Computed values

We ran r2SCAN+SOC on a phosphorus-on-selenium substitution (PSe) (site 1 of 5) in Ta2W3S5Se5 (#8) (1/15 substitution) (remark: doubtful: it includes the strain energy of another functional's geometry) and found that its substitution energy E_sub is 1.32 eV. We ran PBEsol on a tin-on-zinc substitution (SnZn) in 2H-ZnSe (1/18 substitution) and found that its substitution energy E_sub is 1.80 eV. When the (1 0 0) Hf2N2Se surface (#71) (3.6 Å thick layer) is calculated with PBEsol, the surface energy per unit area is 1.26 J/m2. In the lab, undoped MgTiO3 (geikielite, R-3) shows a band gap of 3.7 eV. When Ag substituting for Ti in geikielite (MgTiO3) (R-3) (1 in 8) is calculated with vdW-DF-cx, the theoretical max. energy gap near E_F is 2.099 eV and the theoretical E_gap (HOMO-LUMO) is 0.000 eV.